Computed values

Task: estimate the r²SCAN on PBEsol geometries result for Ru on Ag's site at the 1/2⟨110⟩ edge dislocation in Ag (space group Fm-3m) (Burgers vector 1/2⟨110⟩, line along ⟨112⟩, glide plane (111), one defect per 9.9 Å of line) (remark: this method missed its lab check; relaxed with another moment than this method's).
Answer: binding energy to the dislocation (positive = attractive) -0.03 eV

Task: estimate the rev-vdW-DF2 result for an ordered monolayer of the thiol C10H5F17S (R-SH → RS* + ½ H2, R = 1H,1H,2H,2H-perfluorodecyl) on bare θ-TaN(0001), Ta termination (3.84 × 10¹⁴ molecules/cm², 2 per cell) (remark: this kind of calculation missed its lab check; such changes were mostly too negative).
Answer: work-function modification Δϕ due to the coating -0.18 eV

Q: What does r²SCAN on HSE06 geometries give for Al on Ti's site next to F on O's site in rutile TiO2 (space group P42/mnm) (charge -1, spin 1/2, about C1 symmetry, nucleus: Ti with 6 O at 1.92 to 2.00 Å, 3.57 Å from the atom with the most spin, mean of 2 alike) (remark: hardly checked against measurements for such a metal; the orbital term is left out, and may be large; in a test radical the isotropic part was over 25% off the all-electron value)?
A: The dipolar hyperfine constant T for ⁴⁷Ti (A∥ = a_iso + 2T) is -0.41 MHz.

Q: What does DFT-HSE06 give for F on O's site next to Sn on Si's site in α-quartz SiO2 (space group P3221) (net spin 1 μB at charge 0 and 0 μB at charge -1, in a metastable form at charge 0) (remark: it has rearranged away from the named sites; such values missed their lab check)?
A: The Franck–Condon shift dFC in charge state 0, from the geometry of charge state -1 is 1.41 eV and the Franck–Condon shift dFC in charge state -1, from the geometry of charge state 0 is 1.59 eV.